Computed values

1. Na$_2$FeH$_4$ [I4/mmm]: PET-OMat-S (machine-learned potential) lowest ω$_{opt}$(Γ) (< 0 if imaginary) 180.4 cm-1